Simulation summary

When a Ga atom (bonded to 5 O; 3.83 Å from the defect) at an O vacancy holding one H (charge +1; as H on metal; the missing O was bonded to 2 In and 2 Ga; nearest metals In at 2.1 Å, Ga at 2.2 Å, Ga at 2.4 Å, In at 2.5 Å and Zn at 2.9 Å) in amorphous In-Ga-Zn-O (In:Ga:Zn = 2:3:1) is calculated with r2SCAN (remark: such values missed their lab check; a learned potential made the glass), the ⁷¹Ga quadrupolar coupling constant C_Q is 20.0 MHz and the ηQ is 0.41. When the gas-phase dissociative ionization e⁻ + AsMe2(NiPr2) → AsMe(NiPr2)⁺ + CH3 + 2 e⁻ is calculated with B2GP-PLYP-D3(BJ)//ωB97X-D3(BJ) (remark: not checked against measurements), the reaction threshold energy from thermochemistry at 0 K is 8.51 eV. We ran r2SCAN on the 78 O atoms in amorphous In-Zn-O with In:Zn = 1:5 (quenched, defect-free, sample ID 4) (remark: not checked against measurements; a learned potential made the glass) and found that its mean O 1s core-level binding-energy shift in the initial-state approximation for the 14 sites coordinated by 2 In and 2 Zn, referenced to the mean of all O sites is 0.11 eV, its mean O 1s core-level binding-energy shift in the initial-state approximation for the 3 sites coordinated by 1 In and 2 Zn, referenced to the mean of all O sites is -0.27 eV, its mean O 1s core-level binding-energy shift in the initial-state approximation for the 25 sites coordinated by 1 In and 3 Zn, referenced to the mean of all O sites is -0.03 eV and its average initial-state O 1s binding energy shift of the 31 atoms coordinated by 4 Zn, relative to the average over all O atoms is 0.00 eV. We ran HSE06 on oxygen vacancy near the interface of germanium (001) with HfO2 (lower Ge(001) face, interface 2 with a-HfO2, site 3.5 Å into the HfO2, bonded to 3 Hf) (remark: one site in one model) and found that its M_tot (spin) for charge state +2 is 0.00 Bohr magnetons and its R_min(Hf-Hf) across the vacancy (charge +2) is 3.82 Å. We ran r2SCAN+rVV10 on the reaction AsH2C(CH3)3(g) → AsHC(CH3)3* + H* (dissociative adsorption; AsHC(CH3)3 goes to the Ge atom and H to the Sn atom) at the two atoms of one dimer (bare Ge and bare Sn) on bare germanium (001) wafer surface, 2×1 reconstructed (slab model with a 2.56 nm² lateral cell) and found that its transition-state interatomic distance of the As–Ge bond made in the reaction is 2.45 Å, its transition-state interatomic distance of the H–Sn bond made in the reaction is 2.08 Å, its R(As-H) in the transition-state geometry, bond broken is 1.76 Å and its lower-bound estimate of the transition structure's imaginary frequency is 592 cm-1. We ran RPBE on rescaled r2SCAN geometries on a single B atom inserted into amorphous Ti35Al15N50 (in one cell, at the highest saddle of the easiest endless path, with nearby atoms N 1.43, N 1.44, Ti 2.23, Ti 2.33, Ti 2.53 Å away, without zero-point energy) (remark: not checked against measurements; a site's energy may be too low, if the glass itself settled; a cell of the glass isn't fully settled; the settled glass's own saddles weren't calculated, which makes the barrier unsure; a most stable site has a host atom moved to another place, and a lower one may have been missed; for H in metallic glasses such barriers are mostly above the measured ones; a learned potential made the glass) and found that its diffusion activation energy is 2.85 eV. We ran RPBE//r2SCAN+rVV10 on the reaction Y* + 3 F* + 3 HCOOH(g) → Y vacancy + Y(HCOO)3(g) + 3 HF(g) at a top Y atom (originally bonded to 8 F) on (010) YF3 surface (periodic surface cell, 1.66 nm² in area) (remark: r2SCAN+rVV10 missed its lab check on which materials etch) and found that its total reaction energy per atom removed is 3.44 eV. When a vanadium-on-cadmium substitution in greenockite (cadmium sulfide) is calculated with r2SCAN+rVV10 with HSE06 band edges (remark: less sure for a partly filled d or f shell; this method missed its lab check), the E(1+/0) - E_VBM is 1.92 eV and the E_CBM - E(1+/0) is 0.31 eV. When the etch step *Al + *NH2 + HF(g) + NH3(g) → *Al-F + NH3(g) + NH3(g) (HF turning NH2 into NH3, with NH3 as the proton's relay) on AlN(10-10) with each topmost Al capped by one NH2 and each topmost N by one H (simulation box with 0.93 nm² in-plane area) is calculated with r2SCAN+rVV10, the position of the slab's highest filled level prior to reaction, with the vacuum level set to zero is -5.28 eV, the energy of the lowest unoccupied state of the initial slab, referenced to vacuum is -1.13 eV, the highest occupied energy level of the slab relative to vacuum after the reaction step and removal of any gaseous product is -5.55 eV and the lowest unoccupied energy level of the slab relative to vacuum after the reaction step and removal of any gaseous product is -1.38 eV. When the surface reaction CH3OH(ads) → CH2OH(ads) + H(ads) on Cp-covered Rh(211) (1.7 Cp nm⁻²) (slab area 1.78 × 10⁻¹⁴ cm² per cell) is calculated with optB88-vdW//rev-vdW-DF2 (remark: the same calculation in rev-vdW-DF2 missed its lab check on clean surfaces' barriers; the search may have missed a lower arrangement of the layer; the clean surface's cell may differ in width), the ETS(covered) − ETS(clean), both relative to the gas phase is 0.15 eV. We ran HSE06 on a defect pair of a lanthanum-on-hafnium substitution and a tungsten-on-hafnium substitution in monoclinic hafnium oxide (charge -2, spin 3/2, about C1 symmetry, nucleus: Hf with 7 O at 2.04 to 2.23 Å, 3.35 Å from the atom with the most spin) (remark: hardly checked against measurements for such a metal; the isotropic part lacks core polarization) and found that its principal component of A(¹⁷⁷Hf) with the smallest absolute value is 4.43 MHz, its ¹⁷⁷Hf HFC principal value Aii (second largest in magnitude) is 4.76 MHz and its largest-magnitude principal value of the ¹⁷⁷Hf hyperfine tensor is 4.87 MHz. When the formation of AlH3* and N(CH3)3* from AlH3(N(CH3)3)* on the (111)-oriented Pt surface is calculated with RPBE//rev-vdW-DF2 (remark: the path may rise further; it probably has a faster way to split; only an estimate, as no saddle converged; further bonds break past the saddle), the transition-state energy relative to the gas-phase reactant is 0.69 eV. When the reaction Cu* + SMe2(g) → Cu(SMe2)* at a top Cu atom (originally bonded to 4 Cl) on CuCl2(001) (1.67 nm² cell) is calculated with RPBE//r2SCAN+rVV10 (remark: not checked against measurements; a lower magnetic state may exist; a state may be metastable; its electronic state is in doubt), the energy of reaction for ligand uptake is 0.33 eV. When N-precovered Ir(111) (3.9 N per nm²) with adsorbed IrF (slab area 1.03 × 10⁻¹⁴ cm² per cell) is calculated with RPBE//rev-vdW-DF2 (remark: the same calculation in rev-vdW-DF2 missed its lab check on clean surfaces), the energy of formation from Ir(s), HF(g) and H2(g) is 1.32 eV and the change in adsorption energy relative to the clean surface (positive = weaker binding) is 0.62 eV. We ran ωB97X-D3(BJ) on the exchange reaction RhH(CO)4(g) + In(CH3)3(g) → Rh(CH3)(CO)4(g) + InH(CH3)2(g) and found that its entropy of activation at 298 K and 1 bar (singlet pathway, from separated reactants) is -195.9 J/(mol K) and its ZPVE term in the enthalpy barrier for the singlet channel with respect to infinitely separated reactants is 0.4 kJ/mol. When gaseous GeHEt2 (name: diethylhydridogermanium) is calculated with binary-encounter-Bethe (BEB) theory on G0W0 levels//ωB97X-D3(BJ) (remark: not checked against measurements), the total cross section for ionization by electron impact at 50 eV is 16.2 Å², the total cross section for ionization by electron impact at 70 eV is 16.7 Å², the total cross section for ionization by electron impact at 100 eV is 15.9 Å², the total cross section for ionization by electron impact at 200 eV is 12.1 Å², the total cross section for ionization by electron impact at 500 eV is 6.91 Å² and the total cross section for ionization by electron impact at 1000 eV is 4.14 Å².